{"formula": "O diffusion along the coincidence interface of Mo(110) with TiN(001)", "case": "lattices matched 12:10 by surface cells, in-plane rotation 26.2°, TiN lattice strained to fit by -1.9% and -4.1%", "xc": "DFT (PBEsol)", "remark": "the same calculation in r2SCAN missed its lab check; an idealized interface", "migration barrier of the interstitial O (along [-111]) [eV]": 1.38, "migration barrier of the interstitial O (along [1-12]) [eV]": 1.38}
{"formula": "O diffusion along the coincidence interface of Ir(111) with Al-terminated α-Al2O3(0001)", "case": "matched at 3:1 surface cells, rotated by 30°, Al2O3 strained by -1.1% and -1.1%", "xc": "RPBE", "remark": "the same calculation in r2SCAN missed its lab check; an idealized interface; the cell's two interfaces act on each other across the thin layer", "migration barrier of the interstitial O (along [-101]) [eV]": 0.92, "migration barrier of the interstitial O (along [1-21]) [eV]": 0.92}